Cd4HgS4Te (Cm), +1.6% biaxial strain in the (001) plane
functional: HSE06
longest center-to-vertex distance in the S coordination polyhedron: 2.590 Å
out-of-plane strain normal to (001): -1.988 %